Simulation summary

r2SCAN+U shifted to the HSE06 gap gives YVF5 in C2/c an onset of direct absorption at 1 per μm of 4.88 eV, a calculated onset above band gap of 1.09 eV, an onset of direct absorption at 10 per μm of 4.98 eV, a direct absorption at 589 nm of 0.00 per μm and an efficiency of an ideal solar cell 0.5 μm thick by direct absorption of 0.0 %.